Calculated properties

When orthorhombic phosphorus (P) (Cmce) (A17 structure with a shortest and b longest, sheared along [101] on (010), other stresses relaxed) is calculated with r²SCAN+rVV10, the gap between the layers (at 0% shear strain) is 3.223 Å, the gap between the layers (at 1.4% shear strain) is 3.223 Å, the gap between the layers (at 3.5% shear strain) is 3.223 Å, the gap between the layers (at 7% shear strain) is 3.233 Å, the gap between the layers (at 10.5% shear strain) is 3.255 Å and the gap between the layers (at 12.2% shear strain) is 3.269 Å.